crystal; space group; case; theory; remark; result
Mg6TiO8; #225; uniaxial strain ∥ [001]: +1.5%; rigid-ion Morse (force field); -; "elastic strain energy 1.178 meV atom⁻¹; σ (uniaxial, tension positive) 2.387 GPa"
Cd2Mg2SeTe3; #160; -; r2SCAN; -; "volumetric mass density 4.645 g/cc; nearest-neighbor distance averaged over all atoms 2.745 angstrom; lattice parameter a 4.531 angstrom; lattice parameter c 44.35 angstrom; average Mg-site bond length (4 nearest neighbors) 2.787 angstrom"
ScGaAlN3; Imm2; -; PBEsol; without LO-TO splitting; highest optical phonon frequency at Γ 633 cm-1
Mn3Ge; #194; -; PBEsol; -; lowest zone-center optical phonon frequency (negative if imaginary) 131.0 cm-1